Calculated properties

| compound | space group | system | functional | remark | result | lab value |
|---|---|---|---|---|---|---|
| ZnAs(100) | Pbca | - | DFT-r2SCAN | - | surface energy 0.56 J/m2 | - |
| spinel CdFe₂O₄ | Fd3̄m | - | DFT-HSE06 | - | formation energy -1.55 eV/atom | formation enthalpy -1069.8 kJ/mol |
| Dy₄Ni₃Ir | Pmm2 | - | DFT-r2SCAN | - | volume 20.1 Å³/atom | - |
| BaAu₅Ga₃ | Cmcm | neutral vacancy on the Ga sublattice, in the gallium-rich limit | DFT-r2SCAN | - | formation energy 1.05 eV | - |
| B2 OsAl(310) | - | - | DFT-r2SCAN | - | surface energy 2.83 J/m2 | - |
| ScNi₃Si₂ | C2/m | - | DFT-r2SCAN | - | formation energy -0.76 eV/atom | - |
| Mn₂VGe(110) | Fm3̄m | - | RPBE | on (110), N next to Mn and V, H to Mn | barrier to splitting gaseous NH3 in RPBE 0.22 eV; barrier to splitting adsorbed NH3 in RPBE 0.80 eV; transition-state energy for splitting NH3 in RPBE 0.22 eV | - |
| costibite CoSbS | - | - | r2SCAN+rVV10 | - | net magnetic moment 0.00 μB/atom | - |
| antifluorite Mg₂Ge | Fm3̄m | - | RPA on RPBE's orbitals, for r2SCAN+rVV10's lowest face | - | surface energy by the RPA 0.69 J/m² | - |
| Zr₃Tc₂Ag | P4/mmm | - | r2SCAN+rVV10 | - | volume 18.4 Å³/atom | - |
| Sc2SiSe | I41/amd | - | r2SCAN+rVV10 | - | formation energy -1.34 eV/atom | - |
| Gd₂GeO₅ | P2₁/c | - | DFT-HSE06 | - | theoretical least direct gap 5.63 eV | - |
| InGa₂Sb₃ | Cc | - | r2SCAN+rVV10 | - | density 5.65 g/cm³; energy above competing phases 7 meV/atom; cohesive energy 3.05 eV/atom | - |
| Na3LaTa4O12F2 | R-3m | - | DFT-r2SCAN | - | density 6.73 g/cm³; energy above competing phases -20 meV/atom; cohesive energy 6.60 eV/atom | - |
| Ho6Cu2Al | Immm | - | DFT-r2SCAN | - | density 8.45 g/cm³; energy above competing phases 7 meV/atom; states at Fermi level 0.68 per eV per atom | - |
| MgNi₄As₂(221) | P4₂/mnm | slab: large | RPBE | - | adsorption energy of H by RPBE -0.48 eV; adsorption energy of CH3 by RPBE 0.87 eV; adsorption energy of H less that of CH3 by RPBE -1.35 eV | - |
| pyrochlore Er₂Hf₂O₇ | - | - | DFT-r2SCAN | - | formation energy -3.85 eV/atom | - |
| TiW₁₇Se₃₆ | P6̄m2 | - | r2SCAN+rVV10 | the magnetic order is undecided | largest atomic moment 0.17 μB; magnetisation 0.01 T; size of the spin polarisation at Fermi level 5 % | - |
| ReFe15Pt40 | P1 | (010) surface | DFT-r2SCAN | - | surface energy 2.00 J/m2 | - |
| ZnBe3Te4 | P-43m | (100) surface | the study of adsorption in HSE06+D4 (starting from r2SCAN+rVV10's structures) | - | adsorption energy of CO by HSE06+D4 -0.71 eV | - |
| BaAg₂SnS₄(010) | I222 | - | r2SCAN+rVV10 | - | semilocal electron affinity 4.35 eV; semilocal ionisation energy 5.07 eV | - |
| AgAl2AsSe2 | I-4m2 | - | DFT-HSE06 | - | theoretical band gap 1.89 eV | - |
| Sc2Rh6B | Fm-3m | (111) surface | RPA, on RPBE's structures | - | adsorption energy of CO in the RPA -1.86 eV | - |
| Sr₃GeO₅(111) | I4cm | - | DFT-r2SCAN | - | surface energy 1.05 J/m2 | - |
| ZnInAsTe | R3m | start: r²SCAN | G0W0 from r2SCAN | - | least direct gap by G0W0 from r2SCAN 1.04 eV; excess of the least direct gap over the band gap by G0W0 from r2SCAN 0.00 eV | - |
| Au₃Pb₂ | Fdd2 | - | r2SCAN+rVV10 | - | formation energy -0.05 eV/atom | - |
| AgHg₂BS₄ | I4̄ | - | DFT-HSE06 | - | theoretical least direct gap 1.31 eV; theoretical band gap with spin-orbit coupling 1.31 eV | - |
| Mn₁₆AuCr₇O₃₂ | P1̄ | - | DFT-HSE06 | - | theoretical band gap 2.34 eV | - |
| Ruddlesden-Popper SrLa₂Al₂O₇ | - | - | DFT-r2SCAN | - | density 6.09 g/cm³; energy above competing phases 8 meV/atom; cohesive energy 6.57 eV/atom | - |
| Mg₅Ag₃ | I4/mcm | - | DFT-r2SCAN | - | formation energy -0.16 eV/atom | - |
| AlAsO4 | I-4 | (100) surface | DFT-r2SCAN | - | ionization energy 8.75 eV | - |
| ScRhGe(101) | Pnma | - | DFT-r2SCAN | on (101), C next to Rh and Sc, H to Rh | barrier to splitting adsorbed CH4 in r2SCAN 0.74 eV; barrier to splitting gaseous CH4 in r2SCAN 0.501 eV; transition-state energy for splitting CH4 in r2SCAN 0.50 eV | - |